Formula	Space group	Method	Result	experiment
ZnRuO4	Cmmm, #65	r²SCAN	density 6.04 g/cm³; energy above competing phases 78 meV/atom; cohesive energy 4.28 eV/atom; states at Fermi level 0.14 per eV per atom	-
Ti35Re	P-6m2, #187	r²SCAN	density 5.00 g/cm³; energy above competing phases 60 meV/atom; cohesive energy 4.74 eV/atom; states at Fermi level 1.04 per eV per atom	-
Cu2InAlSe3S	P1, #1	r²SCAN	density 5.04 g/cm³; energy above competing phases 25 meV/atom; cohesive energy 3.73 eV/atom	-
PdPt6Cu	Fm-3m, #225	r²SCAN	density 18.82 g/cm³; energy above competing phases 3 meV/atom; cohesive energy 5.35 eV/atom; states at Fermi level 1.17 per eV per atom	-
tungsten trioxide	Pbcm, #57	HSE	density 6.94 g/cm³	WO3 (P21/c): density 7.16 g/cm³ (crystalline, approximate)
Sc6Se2S	P21/c, #14	r²SCAN	density 4.06 g/cm³; energy above competing phases 64 meV/atom; cohesive energy 4.82 eV/atom; states at Fermi level 0.69 per eV per atom	-
rhombohedral antimony selenide	R-3m, #166	r2SCAN+rVV10	density 5.87 g/cm³; energy above competing phases 17 meV/atom; cohesive energy 3.01 eV/atom	Sb2Se3 (Pnma): cohesive energy 2.82 eV per atom (heats of formation); Sb2Se3 (orthorhombic, Pnma): density 5.8 g/cm³
Sr3Ni4Zn4	I-43m, #217	r²SCAN	density 5.92 g/cm³; energy above competing phases 5 meV/atom; cohesive energy 2.92 eV/atom; states at Fermi level 0.79 per eV per atom	-